Calculated properties

[DFT-HSE06] Sr₄Sb₂N, slab model of the (100) surface, about 10 Å thick, orientation given in the ordered crystal's axes, with arsenic in place of the outermost antimony: work function Φ = 3.4 eV
[BEEF-vdW] PtTe, slab model of the (101) surface, ≈14 Å thick, Te → O substitution at the outermost Te sites: work function Φ = 5.6 eV
[HSEsol] orthorhombic CaPtAl(1 0 0) in Pnma, #62, 10.6 Å slab: work function Φ = 4.1 eV
[DFT-HSE06] rhombohedral Zr₄CuC₂N(112̄0) in R3̄m, #166, 8.2 Å slab: work function Φ = 3.0 eV
[rev-vdW-DF2] TaW2Mo in F-43m, (110) surface, 9.0 Å film: work function Φ = 4.9 eV
[optPBE-vdW] tetragonal Ba₃Cu₂O₆(1 0 1) in I4/mmm, #139, 7.7 Å slab: work function Φ = 4.7 eV
[DFT-HSE06] tetragonal U₂W(1 0 0) in I4/mmm, #139, 8.5 Å slab: work function Φ = 3.2 eV
[HISS] orthorhombic Sc₂Co₂Si(1 0 0) in Immm, #71, 5.6 Å slab: work function Φ = 3.6 eV
[DFT-r2SCAN] Y4CTe2 in C2/m, (001) surface, 14.6 Å film: work function Φ = 2.7 eV
[DFT (LDA)] tolbachite (CuCl₂), two-dimensional structure, layer count 2 (remark: doubtful): work function Φ = 6.9 eV
[mBEEF] Sc₅GeS₄, slab model of the (110) surface, approx. thickness: 12 Å, orientation: {210} (parent cubic basis): work function Φ = 2.7 eV
[DFT-PBEsol] orthorhombic AuBi(0 1 0) in Fddd, #70, 9.1 Å slab: work function Φ = 4.4 eV
[HSE06+D3(BJ)] HfZrTaS6 in Cm, sheet, 1 layer (remark: doubtful): work function Φ = 5.2 eV
[r2SCAN+SOC] orthorhombic Pt₂PdB(1 0 0) in Cmcm, #63, 6.7 Å slab: work function Φ = 5.2 eV
[DFT-PBEsol] tetragonal LaCoGeN(1 0 0) in P4/nmm, #129, 9.6 Å slab: work function Φ = 3.3 eV
[PBEsol+SOC] DyAgTe2 in P-421m, (100) surface, 3.5 Å film: work function Φ = 5.0 eV
[rev-vdW-DF2] MoCo2Al in P4/mmm, (110) surface, 9.5 Å film: work function Φ = 4.8 eV
[DFT-HSE06] rhombohedral Sc₄Rh₂CoPd(101̄0) in R3̄m, #166, 6.5 Å slab: work function Φ = 3.3 eV
[HISS] hexagonal HfPdIn(101̄0) in P6̄2m, #189, 19.7 Å slab: work function Φ = 4.3 eV
[rMS-RPBEl] RhIn2 in Fm-3m, (111) surface, 7.2 Å film: work function Φ = 4.0 eV
[vdW-DF3-opt1] tetragonal Ti₂RhSi₂(1 0 0) in P4/mbm, #127, 6.1 Å slab: work function Φ = 4.3 eV
[r2SCAN+D3(BJ)-ATM] RuAgO4 in P-1, (010) surface, 4.8 Å film: work function Φ = 5.6 eV
[DFT-r2SCAN] monoclinic BaZnIn(0 1 0) in C2/m, #12, 5.0 Å slab: work function Φ = 2.6 eV
[DFT-r2SCAN] Zr2TaRh in P4/mmm, (110) surface, 9.3 Å film: work function Φ = 4.0 eV